| crystal | symmetry | system | theory | remark | result |
|---|---|---|---|---|---|
| TiAl3-type VPt3 | - | -3% uniaxial strain along [001] | PBEsol+SOC | - | calculated electronic band gap 0.00 eV |
| Ba2MnAl2O6 | R-3m | - | SevenNet-l3i5 (machine-learned potential) | without LO-TO splitting | top zone-centre optical mode 871 cm-1 |
| alpha-O | C2/m | - | r2SCAN+rVV10 | doubtful: a reported test of magnetic order or of stability may not show what is said of it | magnetization M 1.00 μ_B/atom |
| Mg2SnCdSe4 | C2/m | - | GW (G0W0 from PBEsol) | - | calculated smallest direct gap 2.087 eV |
| YLuK2F8 | P4/mmm | - | SevenNet-0 (machine-learned potential) | without LO-TO splitting | top zone-centre optical mode 427 cm-1 |
| In3P2As | Immm | - | DFT (LDA) | - | density of states within about 0.2 eV of the Fermi energy 0.555 states/eV per atom |
| GeIn2Te4 | I-4 | - | DFT-r2SCAN | doubtful | electron effective mass 0.58 mₑ |
| CaSnC2O6 | R-3 | - | HSE06+BSE | - | median optical transition energy E_med 6.892 eV |